r2SCAN run on PtWHf2 (space group P4/mmm, tetragonal) finished: ΘD (elastic) = 259.1 K
PBEsol run on Au2Ta (space group P6/mmm, hexagonal) finished: ΘD (elastic) = 250.1 K
PBEsol run on AgSrTeBr (space group P4/nmm, tetragonal), in the SrAgTeCl lattice finished: ΘD (elastic) = 177.4 K
PBEsol run on Co2VNb3Si4 (space group C2, monoclinic) finished: ΘD (elastic) = 603.1 K
r2SCAN run on Pd2PtLi (space group P4/mmm, tetragonal) finished: ΘD (elastic) = 301.8 K
HSE06 run on BiPd2Te (space group P-6m2, hexagonal) finished: ΘD (elastic) = 189.7 K
PBEsol run on Mn2FeCo (space group Imm2) finished: ΘD (elastic) = 523.4 K
r2SCAN run on Sn2InPd4Sb (space group Pmm2, orthorhombic), in the Ni4InSn2Sb lattice finished: ΘD (elastic) = 246.1 K
MACE-MPA-0 (machine-learned potential) run on MnPtRu2 (space group Pmmm, orthorhombic) finished: ΘD (elastic) = 421.0 K
PBEsol run on PbGeSeO6 (space group P312, trigonal) finished: ΘD (elastic) = 412.6 K
PBEsol run on MoPdSe4 (space group P21/c) finished: ΘD (elastic) = 338.5 K
MACE-MPA-0 (machine-learned potential) run on AgMo (space group R-3m, rhombohedral) finished: ΘD (elastic) = 207.8 K